Simulation summary

Compound & Space group & System & Functional & Density of electronic states g(E) within roughly 0.4 eV on either side of the Fermi level [states/eV per atom] \\
\hline
4H-Ag & - & - & PBE & 0.277 \\
TiTa2Nb2N5 & I4/mmm & neutral N vacancy (next to 2 Ta and 4 Ti), 50-atom cell & PBEsol & 0.429 \\